Compound, Space group, Case, experiment, Theory, Calculated VBM–CBM gap [eV]
rock-salt SnTe, Fm-3m, +2% biaxial strain in the (111) plane, "unstrained SnTe (NaCl type, Fm-3m): band gap = 0.18 eV (at L)", hybrid DFT (HSE06), 0.0